DFT results

Within SCAN, AuFe [R-3m] is found to have a net moment of 1.54 μB per atom.
Within WC, CN2V2W [Pm] (remark: doubtful: it includes the strain energy of another functional's geometry) is found to have an energy of formation of -0.64 eV per atom.